When WMoO6 (R3m) (-1% biaxial strain in the (0001) plane) is calculated with DFT-PBEsol, the effective mass of electrons is 0.77 m0.
When 1T-HfSe2 (P-3m1) is calculated with vdW-DF2, the effective mass of electrons is 0.57 m0.
When RhSrO6Br (P312) is calculated with DFT-PBEsol (remark: doubtful), the effective mass of electrons is 1.94 m0.
We ran HSE06+D3 on S (P3221) (+3% equibiaxial strain in (11-20)) (remark: doubtful) and found that its effective mass of electrons is 0.82 m0.